1. wurtzite-type GaN with magnesium substituted on 4.17% and silicon on 4.17% of the cation sites, cell and ions relaxed to zero stress, one Ga₄₄Mg₂Si₂N₄₈ SQS cell, single ferroelectric domain: HSE06 (remark: not checked against measurements) piezoelectric tensor component e33 0.80 C m⁻², piezoelectric tensor component e31 -0.42 C m⁻², piezoelectric tensor component e15 -0.30 C m⁻², e31,eff of a substrate-clamped thin film -0.62 C m⁻²
2. wurtzite GaN with Zn on 25% of the cation sites and Hf on 25% of the cation sites, stress-free, one quasi-random Ga24Zn12Hf12N48 cell, single domain: r2SCAN+rVV10 (remark: not checked against measurements) piezoelectric tensor component e33 2.51 C m⁻², piezoelectric tensor component e31 -0.51 C m⁻², piezoelectric tensor component e15 -0.27 C m⁻², e31,eff of a substrate-clamped thin film -2.01 C m⁻²
3. wurtzite GaN with Sc on 8.33% of the cation sites, (0001) film at +2% biaxial strain, one quasi-random Ga44Sc4N48 cell, single domain: PBEsol (remark: not checked against measurements) piezoelectric tensor component e33 1.30 C m⁻², piezoelectric tensor component e31 -0.28 C m⁻², piezoelectric tensor component e15 -0.18 C m⁻², e31,eff of a substrate-clamped thin film -0.70 C m⁻²
4. polar orthorhombic (Pca21) Hf0.5Zr0.5O2 with Ga on 6.25% of the cation sites and compensating vacancies on 1.56% of the O sites, (111) film at -1% biaxial strain, one quasi-random Hf15Zr15Ga2O63 cell, single domain, axis 1 the long one and 3 along the polarization as counted from fluorite: PBEsol (remark: not checked against measurements) piezoelectric tensor component e33 -1.56 C m⁻², piezoelectric tensor component e31 -1.21 C m⁻², piezoelectric tensor component e32 -1.81 C m⁻², piezoelectric tensor component e15 -0.23 C m⁻², piezoelectric tensor component e24 0.96 C m⁻²
5. wurtzite Al₀.₆₇Sc₀.₃₃N with 8.33% Ga on the cation sublattice, (0001)-oriented film at -2% biaxial strain, single Al₂₈Sc₁₆Ga₄N₄₈ special quasirandom structure, monodomain: r2SCAN (remark: not checked against measurements) piezoelectric tensor component e33 1.65 C m⁻², piezoelectric tensor component e31 -0.74 C m⁻², piezoelectric tensor component e15 -0.39 C m⁻², e31,eff of a substrate-clamped thin film -1.56 C m⁻²
6. Pca2₁ HfO₂ with 12.5% Ce on the cation sites, (111) thin film under -2% epitaxial strain, equal biaxial, one Hf₂₈Ce₄O₆₄ SQS supercell, single-domain, Cartesian 1 along the longest lattice vector of the polar cell, 3 along +P with fluorite as the zero of polarization: r2SCAN (remark: not checked against measurements) piezoelectric tensor component e33 -1.66 C m⁻², piezoelectric tensor component e31 -1.36 C m⁻², piezoelectric tensor component e32 -1.41 C m⁻², piezoelectric tensor component e15 -0.12 C m⁻², piezoelectric tensor component e24 0.72 C m⁻²
7. wurtzite Al₀.₇₅Sc₀.₂₅N with 4.17% B on the cation sublattice, cell and ions relaxed to zero stress, one Al₃₄Sc₁₂B₂N₄₈ SQS cell, single ferroelectric domain: HSE06 (remark: not checked against measurements) piezoelectric tensor component e33 2.26 C m⁻², piezoelectric tensor component e31 -0.67 C m⁻², piezoelectric tensor component e15 -0.21 C m⁻², e31,eff of a substrate-clamped thin film -1.88 C m⁻²
8. vacancy-compensated La-doped Pca2₁ HfO₂, La on 6.25% of cation sites and vacancies on 1.56% of O sites, (111) thin film under -1% epitaxial strain, equal biaxial, one Hf₃₀La₂O₆₃ SQS supercell, single-domain, Cartesian 1 along the longest lattice vector of the polar cell, 3 along +P with fluorite as the zero of polarization: r2SCAN (remark: not checked against measurements) piezoelectric tensor component e33 -1.41 C m⁻², piezoelectric tensor component e31 -1.60 C m⁻², piezoelectric tensor component e32 -1.54 C m⁻², piezoelectric tensor component e15 -0.41 C m⁻², piezoelectric tensor component e24 0.58 C m⁻²
9. wurtzite-type AlN with zinc substituted on 16.7% and hafnium on 16.7% of the cation sites, (0001)-oriented film at -3% biaxial strain, single Al₃₂Zn₈Hf₈N₄₈ special quasirandom structure, monodomain: PBEsol (remark: not checked against measurements) piezoelectric tensor component e33 1.45 C m⁻², piezoelectric tensor component e31 -0.78 C m⁻², piezoelectric tensor component e15 -0.56 C m⁻², e31,eff of a substrate-clamped thin film -1.36 C m⁻²
10. wurtzite Al0.67Sc0.33N with Hf on 12.5% of the cation sites and compensating vacancies on 4.17% of the cation sites, stress-free, one quasi-random Al24Sc16Hf6N48 cell, single domain: LDA (remark: not checked against measurements; functionals disagree widely) piezoelectric tensor component e33 4.32 C m⁻²
11. Hf₀.₅Zr₀.₅O₂ (polar orthorhombic, Pca2_1) with Sc on 6.25% of cation sites and O-site vacancies of which 1.56% of O sites are compensating and 3.12% uncompensated, fully relaxed, one Hf₁₅Zr₁₅Sc₂O₆₁ special quasirandom structure (SQS), single-domain, x_1 along the long axis and x_3 along P, with P referenced to fluorite: r2SCAN+rVV10 (remark: not checked against measurements) piezoelectric tensor component e33 -1.66 C m⁻², piezoelectric tensor component e31 -1.31 C m⁻², piezoelectric tensor component e32 -1.48 C m⁻², piezoelectric tensor component e15 -0.19 C m⁻², piezoelectric tensor component e24 0.63 C m⁻²
12. polar orthorhombic HfO₂ (space group Pca2₁), single-domain (111) epitaxial film at +3% in-plane biaxial strain, 1 ∥ long axis, 3 ∥ polarization defined relative to the fluorite phase: PBEsol (remark: not checked against measurements) piezoelectric tensor component e33 -1.75 C m⁻², piezoelectric tensor component e31 -3.51 C m⁻², piezoelectric tensor component e32 -2.05 C m⁻², piezoelectric tensor component e15 -0.61 C m⁻², piezoelectric tensor component e24 0.69 C m⁻²